First-principles data

We ran RPBE ΔSCF on r²SCAN+rVV10 geometries on a surface Ta atom (bonded to 10 Ta, and to C and O of the adsorbate; 0.1 Å above the adsorbate-free surface's top heavy atom; one of 3 alike) beside reacted CO2 (split into CO (on Ta) and O (on Ta)) on bare Ta(110) (coverage 0.81 per nm²) (remark: other products may be lower) and found that its E_B(Ta 4f7/2) (E_F = 0, calibrated to one experimental line) is 22.21 eV and its Ta 4f7/2 core-level shift with respect to the substrate line is 0.64 eV. We ran r²SCAN-D4/SMD//B3LYP-D4 on HF2⁻-induced rupture of the Ge–Ge bond in the model germanium cluster GeH(GeH3)2-GeH3 in water with NH4⁺ present (3 further explicit waters, etchant at 1 mol/L, its parts already together, direct path with no adduct) (remark: this method missed its lab check; the vibrations don't confirm a saddle) and found that its Gibbs free energy change from the isolated reactants to the second transition state (hydrogen transfer) at 25 °C is 156.2 kJ/mol. We ran PBEsol ΔSCF on r²SCAN+rVV10 geometries on a Si atom (in Cl5Si2; bonded to 2 Cl and Si, and to O of the surface) of the adsorbed product of the step O-H* + Si2Cl6 → O-Si(SiCl3)Cl2* + HCl (SiCl3 = trichlorosilyl) on hydroxylated wurtzite ZnO(10-10) slab with surface densities of 3.0 terminal OH, 3.0 bridging OH and 3.0 H2O per nm² (coverage 0.75 per nm²) (remark: not checked against measurements; the product may have lower forms) and found that its Si 2p3/2 core-level shift (CLS) from the line of Si with bonds to 3 Cl and to Si in gas-phase Si2Cl6 is -2.22 eV. We ran harmonic transition-state theory on RPBE//rev-vdW-DF2 on the reaction Ru(C2H5)Cp(CO)2* + O* → Ru(CH3CH)Cp(CO)2* + OH* on Ru(10-15) precovered with 5.9 O per nm² (1.69 nm² cell) (remark: the layer rearranges into a higher form than its reference, and a lower one may exist; the search may have missed a lower arrangement of the layer; may be too fast, as any rise to the separated fragments isn't counted) and found that its log10 of the forward reaction rate per site in s⁻¹ at unit coverages and 200 °C is -2.2, its log10 of the forward reaction rate per site in s⁻¹ at unit coverages and 300 °C is 0.4 and its log10 of the forward reaction rate per site in s⁻¹ at unit coverages and 400 °C is 2.3. We ran HSE06 on vanadium (V, which isn't a vacancy) on Li's site in ferroelectric LiTaO3 in R3c (remark: this charge state isn't settled) and found that its d_NN(V–O) at q = +4 is 1.75 Å, its off-center displacement of V (charge state +4) is 0.15 Å, its d_NN(V–O) at q = +3 is 1.78 Å, its off-center displacement of V (charge state +3) is 0.21 Å, its d_NN(V–O) at q = +2 is 1.96 Å and its off-center displacement of V (charge state +2) is 0.17 Å. We ran r²SCAN+rVV10 on a surface O atom (bonded to 3 Hf, and to Si of the adsorbate; 0.5 Å below the adsorbate-free surface's top heavy atom) beside intact adsorbed SiH(NMe2)3 on clean (-111)-oriented monoclinic HfO2 surface (coverage 0.76 per nm²) and found that its d_min(O–Hf) is 2.20 Å, its longest O–Hf bond is 2.34 Å and its O(surface)-Si(adsorbate) bond distance is 1.76 Å. When the surface reaction MoCl5_ads → MoCl4_ads + Cl_ads on Mo(321) with 16.2 × 10¹⁴ cm⁻² of preadsorbed B (1.11 nm² cell) is calculated with RPBE//rev-vdW-DF2 (remark: the search may have missed a lower arrangement of the layer), the transition-state energy relative to the gas-phase reactant is -1.96 eV. When a surface Al atom (bonded to 7 Al, and to F of the adsorbate; 0.3 Å above the adsorbate-free surface's top heavy atom) beside intact adsorbed WF6 on bare Al(111) surface (coverage 0.91 per nm²) is calculated with PBEsol ΔSCF on r²SCAN+rVV10 geometries (remark: its lab check passed, but had no case like this; partly dissociated, with a bond stretched by over 18%; at best metastable, as a reacted form is lower), the E_B(Al 2p3/2) (E_F = 0, calibrated to one experimental line) is 73.23 eV and the Al 2p3/2 core-level shift with respect to the substrate line is 0.58 eV.